r2SCAN-L run on Mg3Lu4Ga [P4/mmm, #123] finished: N(E) within ~0.2 eV of E_F = 0.769 states/eV per atom
vdW-DF2 run on Y3AsO6 [R-3, #148] finished: heat of formation = -3.3 eV per atom
DFT-PBE run on YCoNi2 [R3m, #160] finished: magnetic moment per atom = 0.1 μB per atom
MS1 run on ordered Si0.5Ge0.5S2 [I-4, #82], under biaxial strain of -3% in the (100) plane, other dimensions fixed finished: computed E_g (direct) = 3.270 eV
DFT-PBEsol run on Mn3FeAl4 [P4/mmm, #123], -1.5% uniaxial deformation along [001] finished: magnetic moment per atom = 0.8 μB per atom
AM05 run on Fe3GaC2 [P6_3/mmc, #194] finished: magnetic moment per atom = 0.4 μB per atom
hybrid DFT (HSE06) run on Cs2Te5 [C2/m, #12] finished: computed E_g (direct) = 1.405 eV
hybrid DFT (HSE06) run on Sr6SiGeO2 [P4/mmm, #123] (remark: without LO-TO splitting) finished: highest Γ-point phonon frequency = 384 cm^-1
DFT-PBEsol run on MoSi2-type Cr2Al finished: atomic volume = 12 Å³ per atom
r2SCAN+rVV10 run on Ga6AlPSb6 [Imm2, #44] finished: atomic volume = 27 Å³ per atom
DFT (r2SCAN) run on Fe3AlGe2 [P6/mmm, #191], ferromagnetic finished: magnetic moment per atom = 1.0 μB per atom
MS0 run on TiNbF6 [Fm-3m] (remark: doubtful) finished: atomic volume = 16 Å³ per atom
PET-OMat-S (machine-learned potential) run on HfPdSb [P-62m] finished: arithmetic mean of the Voigt and Reuss shear moduli = 36.31 GPa, isotropic Young's modulus in the Voigt–Reuss–Hill (VRH) scheme = 99.57 GPa, C11 = 163.2 GPa, C12 = 102.8 GPa, C13 = 115.8 GPa, C33 = 165.2 GPa
GFN1-xTB (tight binding) run on W3TaS8 [P-6m2, #187] finished: C33 = 85.65 GPa, C44 = 7.86 GPa, VRH Poisson's ratio = 0.290
r2SCAN+rVV10 run on tungsten(IV) selenide [P-6m2, #187], under 0.5 GPa pressure finished: (V − V_0)/V_0 = -1.307 %
PET-OMAD-S (machine-learned potential) run on Pd10CdGaAs2 [Pmmm, #47] finished: arithmetic mean of the Voigt and Reuss shear moduli = 58.90 GPa, isotropic Young's modulus in the Voigt–Reuss–Hill (VRH) scheme = 157.8 GPa, VRH Poisson's ratio = 0.340, longitudinal wave velocity of the polycrystalline aggregate = 4.761 km s⁻¹, shear sound speed (polycrystalline) = 2.346 km s⁻¹, Debye temperature (elastic) = 314.7 K
HSE12s run on YCoC [P4_2/mmc, #131] (remark: doubtful) finished: atomic volume = 16 Å³ per atom
PBEsol+D3(BJ) run on TeAsI [C2/m, #12] (remark: doubtful: it includes the strain energy of another functional's geometry) finished: heat of formation = -0.3 eV per atom
DFT-PBEsol run on ordered Cd0.5Zn0.5Se [P3m1, #156] finished: density = 5.509 g/cc, mean nearest-neighbour distance = 2.506 Å, lattice parameter a = 4.131 Å, c lattice constant = 20.54 Å, average of the 4 shortest interatomic distances from the Se site = 2.545 Å
MACE-MPA-0 (machine-learned potential) run on Y4FeRuCo2 [Pm], +1.5% biaxial strain in the (010) plane finished: strain energy = 3.149 meV per atom, mean in-plane normal stress in the tension-positive convention = 1.578 GPa
DFT (r2SCAN) run on Pb6CdS7 [I4/mmm, #139] finished: density = 7.201 g/cc, mean nearest-neighbour distance = 2.785 Å, lattice parameter a = 4.201 Å, c lattice constant = 41.28 Å, average of the 6 shortest interatomic distances from the S site = 2.964 Å
DFT-PBEsol run on Ti3MoRu3Co [P4mm, #99] finished: B_0 = 232 GPa
DFT (r2SCAN) run on scandium monotelluride [P6_3/mmc, #194], under biaxial strain of +2% in the (0001) plane, other dimensions fixed finished: mean nearest-neighbour distance = 2.958 Å, shortest Sc–X distance (X in the first shell) = 2.936 Å, longest center-to-vertex distance in the Sc coordination polyhedron = 3.023 Å
evGW0@r2SCAN run on ZnGeS3 [R-3, #148] finished: computed E_g (direct) = 2.432 eV